formula; space group; method; DOS at the Fermi level [per eV per atom]
Ti4SnBiN2; P-6m2; r2SCAN meta-GGA; 0.60
Sr3Ca7Pt4; C2/m; r2SCAN meta-GGA; 0.59
Mn2GaS4; Fd-3m; r2SCAN meta-GGA; 0.33
Hf10AgSb5; I422; r2SCAN meta-GGA; 0.50
Fe6NiGe6; Immm; r2SCAN meta-GGA; 0.45
Ni2HfGe; P63/mmc; r2SCAN meta-GGA; 0.73
Gd3SiI3; I4132; r2SCAN+rVV10; 0.35
V2S; P4/nmm; r2SCAN+rVV10; 0.57